Task: estimate the mBEEF result for HfZrW4 [F-43m].
Answer: computed band gap 0.00 eV

Task: estimate the r2SCAN+rVV10 result for HfFeIrIn [F-43m].
Answer: average volume per atom 15.8 Å3/atom

Q: What does OFR2 give for HfTiTe6 [Pm]?
A: The electronic DOS in a window of about ±0.2 eV centered on the Fermi energy is 0.323 states/eV per atom.

Task: estimate the DFT-PBEsol result for Zn2Ge2P3Sb [C2] (remark: doubtful).
Answer: static dielectric constant κ 16.6

Q: What does PBEsol on HSE06 bands + spin-orbit coupling give for tetragonal platinous sulfide (-1.5% biaxial strain in the (100) plane)?
A: The orientation-averaged electron mobility at 300 K is 396.9 cm²/(V s), the average electron mobility in the strained plane at 300 K is 432.8 cm²/(V s) and the electron mobility μ_⊥ (perpendicular to the strained plane, T = 300 K) is 325.0 cm²/(V s).

Q: What does DFT-PBEsol give for HfZrGa [P63/mmc]?
A: The electronic DOS in a window of about ±0.2 eV centered on the Fermi energy is 0.927 states/eV per atom, the Hill shear modulus is 61.16 GPa, the polycrystalline Young's modulus (Hill) is 157.1 GPa, the single-crystal elastic constant C11 is 204.9 GPa, the single-crystal elastic constant C12 is 101.7 GPa and the single-crystal elastic constant C13 is 67.97 GPa.

Task: estimate the DFT-PBEsol result for NaH3N3C3O3Cl [R3m] (remark: without LO-TO splitting).
Answer: highest optical phonon frequency at Γ 3120 cm⁻¹

Q: What does BEEF-vdW give for Mn3FeB4 [Pm]?
A: The magnetization M is 0.91 Bohr magnetons per atom.